According to r2SCAN, NbCo$_4$Pt [F-43m, #216] (under biaxial strain of +3% in the (001) plane, other dimensions fixed) has an electronic density of states near the Fermi level (within about 0.2 eV) of 0.955 states/eV per atom, a spin polarization near E$_F$ of -66.52 % and a largest single-site spin moment (m$_{max}$) of 1.965 μ_B.